compound  space group  system  method  remark  result
ilmenite-type MnSnO3  R-3, No. 148  at 2.5 GPa  revPBE  doubtful: so small a gap may close between the k-points  calculated E_gap 0.03 eV
cubic SnAgCu2  Fm-3m, No. 225  -  AM05  doubtful: it includes the strain energy of another functional's geometry  formation energy per atom 0.04 eV per atom